Calculated properties

Compound  Space group  Case  Method  Remark  Result
clean Cu(111) surface after uptake of 13.7 Br atoms/nm²  -  0.66 nm² cell  rev-vdW-DF2//r2SCAN+rVV10  a rebuilt layer, which a real surface needn't reach; r2SCAN+rVV10 missed its lab check on level shifts  WF 6.17 eV; ΔΦ relative to the unmodified surface 1.11 eV
SiH/Ru(10-11)  -  0.93 nm² cell  rev-vdW-DF2  -  φ (coverage 1.1 nm⁻²) 5.18 eV; mean atoms-in-molecules (Bader) net charge per adsorbate at 1.1 per square nanometre 0.35 e; φ (coverage 4.3 nm⁻²) 5.05 eV; mean atoms-in-molecules (Bader) net charge per adsorbate at 4.3 per square nanometre 0.38 e; φ (coverage 7.6 nm⁻²) 4.90 eV; mean atoms-in-molecules (Bader) net charge per adsorbate at 7.6 per square nanometre 0.41 e
NiSi2  Fm-3m, no. 225  freestanding 1.24 nm thick membrane with (111) surface orientation, made, 12 atomic layers, both faces Si-terminated and cut 0.78 Å above the next Ni layer  r2SCAN  this method missed its lab check on elements' work functions  work function Φ 4.64 eV
CO adlayer on Si-terminated TaSi2(10-12)  -  1.53 nm² cell  rev-vdW-DF2  lies above a mixture of thinner and denser layers in rev-vdW-DF2  φ (coverage 7.9 nm⁻²) 5.96 eV; mean atoms-in-molecules (Bader) net charge per adsorbate at 7.9 per square nanometre -0.55 e
CuAl2  I4/mcm  free-standing 0.43 nm diameter [100] nanowire, 6 atoms per repeat, as Al4Cu2  RPBE on rescaled r2SCAN geometries  this method missed its lab check on elements' work functions; partly reconstructed from the ideal cut  work function Φ 4.26 eV
an adlayer of Al(CH3) on Rh(211)  -  1.07 nm² cell  rev-vdW-DF2  at best metastable in rev-vdW-DF2; a forced packing, past saturation  φ (coverage 12.2 nm⁻²) 4.31 eV; mean atoms-in-molecules (Bader) net charge per adsorbate at 12.2 per square nanometre 1.21 e
an adlayer of SiCl on Mo/Si-terminated tetragonal MoSi2(110)  -  1.25 nm² cell  rev-vdW-DF2  at best metastable in rev-vdW-DF2  φ (coverage 8.8 nm⁻²) 5.48 eV; mean atoms-in-molecules (Bader) net charge per adsorbate at 8.8 per square nanometre -0.06 e
TiN  Fm-3m  free-standing 0.64 nm thick (100) film, 3 atomic layers, with 5.6 N atoms/nm² adsorbed in an ordered layer on the top face  PBEsol on rescaled r2SCAN geometries  this method missed its lab check on elements' work functions  work function Φ averaged over both faces 3.82 eV
Al3Ti  I4/mmm, no. 139  freestanding 0.44 nm thick membrane with (101) surface orientation, made, D022 structure, 5 atomic layers, both faces Al-terminated and cut 0.87 Å above the next Al layer  RPBE on rescaled r2SCAN geometries  this method missed its lab check on elements' work functions  work function Φ 3.91 eV
an adlayer of CH2CHCH2 on Si-terminated MnP-type RhSi(011) (axes b < a < c)  -  1.58 nm² cell  rev-vdW-DF2  -  φ (coverage 0.6 nm⁻²) 4.41 eV; mean atoms-in-molecules (Bader) net charge per adsorbate at 0.6 per square nanometre -0.64 e; φ (coverage 1.9 nm⁻²) 4.19 eV; mean atoms-in-molecules (Bader) net charge per adsorbate at 1.9 per square nanometre -0.96 e; φ (coverage 2.5 nm⁻²) 4.08 eV; mean atoms-in-molecules (Bader) net charge per adsorbate at 2.5 per square nanometre -1.05 e
clean W(110) surface after uptake of 10.6 F atoms/nm²  -  0.85 nm² cell  r2SCAN+rVV10  this method missed its lab check on level shifts  WF 5.62 eV; ΔΦ relative to the unmodified surface 0.69 eV
atomic iodine overlayer on the iridium (111) surface  -  1.03 nm² cell  rev-vdW-DF2  -  φ (coverage 1.0 nm⁻²) 5.18 eV; mean atoms-in-molecules (Bader) net charge per adsorbate at 1.0 per square nanometre 0.08 e; φ (coverage 1.9 nm⁻²) 4.78 eV; mean atoms-in-molecules (Bader) net charge per adsorbate at 1.9 per square nanometre 0.05 e; φ (coverage 2.9 nm⁻²) 4.50 eV; mean atoms-in-molecules (Bader) net charge per adsorbate at 2.9 per square nanometre 0.02 e
initially bare RuAl(110), after adsorbing 12.0 I per nm²  -  1.00 nm² cell  RPBE//r2SCAN+rVV10  a rebuilt layer, which a real surface needn't reach; r2SCAN+rVV10 missed its lab check on level shifts; r2SCAN+rVV10's magnetism here may be an artefact  WF 5.32 eV; ΔΦ relative to the unmodified surface 0.74 eV
pseudomorphic Ag film on Al(110)  -  2 monolayers  r2SCAN+rVV10  -  WF 4.00 eV; minimum interatomic distance between the first monolayer and substrate Al 2.79 Å; unsigned Hirshfeld spin moment per atom in the outermost layer 0.00 μ_B; surface d-band center vs. E_F, top layer -4.61 eV
initially bare cubic TaN(100), after adsorbing 2.6 O per nm²  -  0.77 nm² cell  rev-vdW-DF2//r2SCAN+rVV10  a rebuilt layer, which a real surface needn't reach; r2SCAN+rVV10's magnetism here may be an artefact; the starting surface has a lower form  WF 5.06 eV; ΔΦ relative to the unmodified surface 1.55 eV
an adlayer of atomic H on Si-terminated C49-TiSi2(021) (axes a < c < b)  -  1.36 nm² cell  rev-vdW-DF2  -  φ (coverage 18.4 nm⁻²) 4.42 eV; mean atoms-in-molecules (Bader) net charge per adsorbate at 18.4 per square nanometre -0.60 e
an adlayer of iPr-dad on Co/Si-terminated CoSi(100)  -  1.56 nm² cell, iPr-dad: 1,4-diisopropyl-1,4-diazabutadiene  rev-vdW-DF2  a forced packing, past saturation  φ (coverage 3.2 nm⁻²) 3.21 eV; mean atoms-in-molecules (Bader) net charge per adsorbate at 3.2 per square nanometre -0.59 e
Ta  Im-3m, no. 229  freestanding 0.7 nm thick membrane with (110) surface orientation, made, 3 atomic layers, with 6.5 Cl atoms/nm² adsorbed in an ordered layer on the top face  r2SCAN  this method missed its lab check on elements' work functions  work function Φ averaged over both faces 4.49 eV
NiAl  Pm-3m, no. 221  freestanding 2.23 nm thick membrane with (110) surface orientation, made, 11 atomic layers  RPBE on rescaled r2SCAN geometries  this method missed its lab check on elements' work functions  work function Φ 4.63 eV
NH3 adlayer on the Si/Ti-terminated Ti5Si3(0001) surface  -  1.44 nm² cell  rev-vdW-DF2  a forced packing, past saturation; the program warned about an electronic state  φ (coverage 6.9 nm⁻²) 2.24 eV; mean atoms-in-molecules (Bader) net charge per adsorbate at 6.9 per square nanometre -0.10 e
NO/Mo(321)  -  1.11 nm² cell  rev-vdW-DF2  -  φ (coverage 16.2 nm⁻²) 6.61 eV; mean atoms-in-molecules (Bader) net charge per adsorbate at 16.2 per square nanometre -0.71 e
pseudomorphic Ta film on Ru(0001)  -  2 monolayers  r2SCAN+rVV10  -  WF 5.51 eV; minimum interatomic distance between the first monolayer and substrate Ru 2.79 Å; net atomic charge from Bader analysis, per first-layer atom 0.35 e; unsigned Hirshfeld spin moment per atom in the outermost layer 0.00 μ_B; surface d-band center vs. E_F, top layer 1.00 eV
pseudomorphic Rh film on Pd(111)  -  3 monolayers  r2SCAN+rVV10  the program warned about an electronic state; the slab's magnetism may be an artefact  WF 5.07 eV; minimum interatomic distance between the first monolayer and substrate Pd 2.73 Å; net atomic charge from Bader analysis, per first-layer atom 0.02 e; unsigned Hirshfeld spin moment per atom in the outermost layer 0.33 μ_B; surface d-band center vs. E_F, top layer -1.82 eV
pseudomorphic Ru on Pd(111)  -  2 monolayers  r2SCAN+rVV10  the program warned about an electronic state; the slab's magnetism may be an artefact  WF 4.96 eV; minimum interatomic distance between the first monolayer and substrate Pd 2.71 Å; net atomic charge from Bader analysis, per first-layer atom 0.15 e; unsigned Hirshfeld spin moment per atom in the outermost layer 0.03 μ_B; surface d-band center vs. E_F, top layer -1.68 eV
one In atom on free-standing graphene with a four-atom vacancy (one C plus its three nearest neighbours removed) whose 6 rim atoms each carry one H  -  where it lands, in a periodic sheet of 74 atoms  r2SCAN+rVV10  -  work function of the face carrying the atom 4.10 eV
one V atom on free-standing monolayer 1H-TaS2 with one Ta vacancy  -  where it lands, in a periodic sheet of 47 atoms  rev-vdW-DF2  -  work function of the face carrying the atom 6.13 eV
N(CH3)2 adlayer on Si-terminated CoSi2(111)  -  1.12 nm² cell  rev-vdW-DF2  the surface itself rearranges; the thin slab's top layer has slid  φ (coverage 6.3 nm⁻²) 3.48 eV; mean atoms-in-molecules (Bader) net charge per adsorbate at 6.3 per square nanometre -0.75 e
initially bare Al(110), after adsorbing 8.9 O per nm²  -  0.90 nm² cell  r2SCAN+rVV10  a rebuilt layer, which a real surface needn't reach; this method missed its lab check on level shifts  WF 4.21 eV; ΔΦ relative to the unmodified surface 0.04 eV
MoP  P-6m2, no. 187  free-standing [2-1-10] nanowire (d = 1.21 nm), 26 atoms per repeat, as Mo13P13  RPBE on rescaled r2SCAN geometries  this method missed its lab check on elements' work functions  work function Φ 4.33 eV
pseudomorphic Au film on Al(111)  -  3 monolayers  r2SCAN+rVV10  -  WF 5.42 eV; minimum interatomic distance between the first monolayer and substrate Al 2.69 Å; unsigned Hirshfeld spin moment per atom in the outermost layer 0.00 μ_B; surface d-band center vs. E_F, top layer -3.68 eV
Pt  Fm-3m, no. 225  freestanding 1.81 nm thick membrane with (111) surface orientation, made, 8 atomic layers  PBEsol  this method missed its lab check on elements' work functions  work function Φ 5.86 eV
NiSi  Pnma  free-standing 0.77 nm thick (100) film, 12 atomic layers, both faces Si-terminated and cut 0.87 Å above the next Ni layer, with 5.4 O atoms/nm² adsorbed in an ordered layer on the top face  PBEsol on rescaled r2SCAN geometries  this method missed its lab check on elements' work functions  work function Φ averaged over both faces 5.42 eV